DFT results

HISS gives a Si dangling bond (backed by two Si and one O) with added Br near the interface of SiO2 on Si0.75Ge0.25(001) strained to Si (0.8 Å into the Si0.75Ge0.25 from interface 2) (remark: one site in one model; shallow levels aren't counted; a lower structure may be missing) a charge state stable throughout the band gap of Si₀.₇₅Ge₀.₂₅ of 0.00 e.